[transition-state theory on r²SCAN+rVV10] non-crystalline SiO2 with 4.1 surface OH groups per square nanometer, iodoethane adsorbed, 1.45 nm² supercell (remark: not checked against measurements; one patch of a glass that a learned potential made; the slab has a lower form): Arrhenius activation energy of molecular desorption at 250 °C = 0.64 eV, log10 of the prefactor of molecular desorption in s⁻¹ at 250 °C = 16.2, 150 °C rate constant for desorption as the intact molecule, as log10(k/s⁻¹) = 8.6, 250 °C rate constant for desorption as the intact molecule, as log10(k/s⁻¹) = 10.1, 350 °C rate constant for desorption as the intact molecule, as log10(k/s⁻¹) = 11.1, 450 °C rate constant for desorption as the intact molecule, as log10(k/s⁻¹) = 11.7
[transition-state theory on ωB97M-V//r²SCAN+rVV10] non-crystalline HfO2 with 6.7 surface OH groups per square nanometer, bis(ethylcyclopentadienyl)ruthenium adsorbed on a full inhibitor layer of 3-hexyne (bound by hexyne + H* → C6H11*; 2.5 per nm²), less one molecule per cell,, 1.19 nm² supercell (remark: not checked against measurements; crowded by its periodic images; one patch of a glass that a learned potential made; with estimated vibrations): Arrhenius activation energy of molecular desorption at 250 °C = 1.05 eV, 150 °C rate constant for desorption as the intact molecule, as log10(k/s⁻¹) = 5.7, 250 °C rate constant for desorption as the intact molecule, as log10(k/s⁻¹) = 8.1, 350 °C rate constant for desorption as the intact molecule, as log10(k/s⁻¹) = 9.7
[transition-state theory on optB88-vdW//r²SCAN+rVV10] bare ruthenium(0001), HfI4 adsorbed on a full inhibitor layer of butanethiol (bound by BuSH → C4H9S* + ½ H2; 5.7 per nm²), less one molecule per cell,, 1.57 nm² supercell (remark: not checked against measurements; it binds more strongly between the inhibitors; rates may be too high at low temperature; with estimated vibrations): Arrhenius activation energy of molecular desorption at 250 °C = 0.85 eV, 150 °C rate constant for desorption as the intact molecule, as log10(k/s⁻¹) = 7.6, 250 °C rate constant for desorption as the intact molecule, as log10(k/s⁻¹) = 9.6, 350 °C rate constant for desorption as the intact molecule, as log10(k/s⁻¹) = 10.9
[transition-state theory on r²SCAN+rVV10] TiN(100) (clean surface), tetrakis(dimethylamido)hafnium adsorbed on a full inhibitor layer of 3-hexyne (bound by hexyne → C6H9* + ½ H2; 2.8 per nm²), less one molecule per cell,, 1.78 nm² supercell (remark: not checked against measurements; its electronic state is in doubt; with estimated vibrations): Arrhenius activation energy of molecular desorption at 250 °C = 0.94 eV, log10 of the prefactor of molecular desorption in s⁻¹ at 250 °C = 19.1, 150 °C rate constant for desorption as the intact molecule, as log10(k/s⁻¹) = 7.9, 250 °C rate constant for desorption as the intact molecule, as log10(k/s⁻¹) = 10.1, 350 °C rate constant for desorption as the intact molecule, as log10(k/s⁻¹) = 11.5
[transition-state theory on r²SCAN+rVV10] amorphous Si3N4 film surface with NH2 and NH site densities of 4.3 and 4.3 nm⁻², respectively, (tert-butyl)(dimethylamino)dimethylsilane adsorbed, 1.16 nm² supercell (remark: not checked against measurements; one patch of a glass that a learned potential made; the slab has a lower form): Arrhenius activation energy of molecular desorption at 250 °C = 0.61 eV, log10 of the prefactor of molecular desorption in s⁻¹ at 250 °C = 18.4, 150 °C rate constant for desorption as the intact molecule, as log10(k/s⁻¹) = 11.2, 250 °C rate constant for desorption as the intact molecule, as log10(k/s⁻¹) = 12.6
[transition-state theory on optB88-vdW//r²SCAN+rVV10] non-crystalline Al2O3 with 7.2 surface OH groups per square nanometer, MoOCl4 adsorbed on a full inhibitor layer of (dimethylamino)trimethylsilane (bound by SiMe3(NMe2) + H* → SiC3H9* + C2H7N; 2.7 per nm²), 1.11 nm² supercell (remark: not checked against measurements; one patch of a glass that a learned potential made; the slab has a lower form; with estimated vibrations): Arrhenius activation energy of molecular desorption at 400 °C = 0.77 eV, 250 °C rate constant for desorption as the intact molecule, as log10(k/s⁻¹) = 9.1, 400 °C rate constant for desorption as the intact molecule, as log10(k/s⁻¹) = 10.8, 550 °C rate constant for desorption as the intact molecule, as log10(k/s⁻¹) = 11.8
[transition-state theory on optB88-vdW//r²SCAN+rVV10] bare Cu(100), aniline adsorbed, 1.01 nm² cell (remark: not checked against measurements): Arrhenius activation energy of molecular desorption at 250 °C = 0.85 eV, 150 °C rate constant for desorption as the intact molecule, as log10(k/s⁻¹) = 7.5, 250 °C rate constant for desorption as the intact molecule, as log10(k/s⁻¹) = 9.5, 350 °C rate constant for desorption as the intact molecule, as log10(k/s⁻¹) = 10.8, 450 °C rate constant for desorption as the intact molecule, as log10(k/s⁻¹) = 11.7
[transition-state theory on rev-vdW-DF2//r²SCAN+rVV10] bare Mo(110), ethanol adsorbed, 1.12 nm² cell (remark: this method missed its lab check on desorption): Arrhenius activation energy of molecular desorption at 250 °C = 0.83 eV, 150 °C rate constant for desorption as the intact molecule, as log10(k/s⁻¹) = 6.8, 250 °C rate constant for desorption as the intact molecule, as log10(k/s⁻¹) = 8.7, 350 °C rate constant for desorption as the intact molecule, as log10(k/s⁻¹) = 10.0, 450 °C rate constant for desorption as the intact molecule, as log10(k/s⁻¹) = 10.8
[transition-state theory on rev-vdW-DF2//r²SCAN+rVV10] bare tungsten(110), pentakis(dimethylamido)tantalum adsorbed on a full inhibitor layer of aniline (bound by aniline → C6H6N* + ½ H2; 2.0 per nm²), 1.48 nm² supercell (remark: not checked against measurements; with estimated vibrations): Arrhenius activation energy of molecular desorption at 250 °C = 0.84 eV, 150 °C rate constant for desorption as the intact molecule, as log10(k/s⁻¹) = 9.6, 250 °C rate constant for desorption as the intact molecule, as log10(k/s⁻¹) = 11.5, 350 °C rate constant for desorption as the intact molecule, as log10(k/s⁻¹) = 12.8